trigonal CrSeBr (P3m1) | r²SCAN+rVV10 | mean Bader charge (Cr) 1.29 e | mean Bader charge (Se) -0.72 e | mean Bader charge (Br) -0.58 e
tetragonal Zr4MoAu3 (P4/mmm) | DFT (r2SCAN) | mean Bader charge (Zr) 1.44 e | mean Bader charge (Mo) -1.15 e | mean Bader charge (Au) -1.53 e
K3Pd3P2 (R-3m) | DFT (r2SCAN) | mean Bader charge (K) 0.76 e | mean Bader charge (Pd) -0.27 e | mean Bader charge (P) -0.74 e
rhombohedral AgTaCl6 (R-3) | r²SCAN+rVV10 | mean Bader charge (Ag) 0.69 e | mean Bader charge (Ta) 2.59 e | mean Bader charge (Cl) -0.55 e